DFT results

crystal & symmetry & system & method & remark & segregation energy from the bulk (charge state -1) to the dislocation core (charge state 0), Fermi level at mid-gap, sign chosen so that positive means attraction [eV] & defect–dislocation interaction energy at defect charge q = 0, with attraction counted as positive [eV] & defect–dislocation interaction energy at defect charge q = -1, with attraction counted as positive [eV] \\
\hline
Si & Fd-3m & Fe_Si at the perfect screw dislocation, Burgers vector 1/2⟨110⟩, line along ⟨110⟩, core structure: glide set, reconstructed with a double period, one defect per 15.4 Å of line & r2SCAN & this method missed its lab check & 1.35 & 1.39 & 1.15 \\